Calculated properties

Ba$_{3}$Sc$_{2}$NpO$_{9}$ in P$\bar{3}$m1, no. 164 | r2SCAN+U | magnetic moment at the Np site: 1.04 μB
Ti$_{3}$NbCo$_{2}$ in P4/mmm, no. 123 | r2SCAN | magnetic moment at the Co site: 1.40 μB
TiCoNiGe in I$\bar{4}$m2, no. 119 | r2SCAN | magnetic moment at the Ti site: -0.11 μB | magnetic moment at the Co site: 1.12 μB | magnetic moment at the Ni site: 0.34 μB | magnetic moment at the Ge site: 0.03 μB
MgMnNiRh in F$\bar{4}$3m, no. 216 | r2SCAN | magnetic moment at the Mg site: -0.06 μB | magnetic moment at the Mn site: 3.79 μB | magnetic moment at the Ni site: 0.63 μB | magnetic moment at the Rh site: 0.37 μB